First-principles data

tetragonal Y2BiO2 [I4/mmm, tetragonal], Cr_Bi center, 1 out of 5; MS-B86bl; density of states within about 0.4 eV of the Fermi energy: 0.133 states/eV per atom; spin polarization P close to the Fermi level: 49.16 %; net spin magnetic moment per cell: 4.032 Bohr magnetons; maximum atom-resolved spin moment: 4.091 Bohr magnetons